First-principles data

According to PET-OMat-S (machine-learned potential), Al4FeCr3 [P4/mmm, No. 123] (remark: not the ground state) has a formation energy of -0.09 eV per atom.